formula  case  functional  remark  result
α-cristobalite SiO2(101) with 4.9 single silanols per nm²  band of the bend of OH bonded to Hf and Si (one mode per cell) at the reacting site before the step O-HfI3* + H2S → O-HfI2(SH)* + HI (earlier: HfI4 binds at O-H and loses I as HI), 1.6 nm² cell  GGA-PBEsol  not checked against measurements; rough, from few k-points  per-cell infrared absorption intensity summed over x and y in the surface plane 88 km/mol
a single Sn adatom on bare TiC(100)  -  transition-state theory on RPBE with r²SCAN+rVV10's prefactor  the same calculation in r2SCAN+rVV10 missed its lab check on barriers  surface-diffusion hop rate per path, lowest-barrier direction, 25 °C 7.7e+10 s⁻¹